{"formula": "TiZrO4", "sg": "P4/mmm", "xc": "SevenNet-l3i5 (machine-learned potential)", "volume [Å³ per atom]": 10.4}